{"compound": "Ga3 Mo1 O6", "space_group": "P-3m1", "method": "HSE06", "calculated minimum direct band gap [eV]": 1.85}
{"compound": "BaFe(AsO4)2", "space_group": "C2/m", "method": "r²SCAN+U", "maximum atomic magnetic moment μ_max [μ_B]": 3.39, "volume magnetization μ0M [T]": 0.00, "E(lowest non-FM order) − E(FM) [meV per magnetic atom]": -11}
{"compound": "Cr1 Ni1 Si2", "space_group": "Pnnm", "method": "r2SCAN", "heat of formation [eV/atom]": -0.28}
{"compound": "O6 Ru2 Zr1", "space_group": "Pmn21", "method": "r2SCAN", "heat of formation [eV/atom]": -2.00}
{"compound": "As1 C3 Sc5", "space_group": "Pbam", "method": "r2SCAN", "magnetic moment per atom [μB/atom]": 0.00}
{"compound": "Ga2 Ge1", "space_group": "Pmma", "method": "r2SCAN", "magnetic moment per atom [μB/atom]": 0.00}
{"compound": "(11-20) Fe3 Mg2 O9 Sb1 surface", "space_group": "P63/mcm", "method": "r²SCAN+U", "E_surf [J/m^2]": 1.45}
{"compound": "(11-1) Cl1 O4 P1 Sn1 surface", "space_group": "C2/c", "method": "r2SCAN", "remark": "may be polar", "E_surf [J/m^2]": 0.97}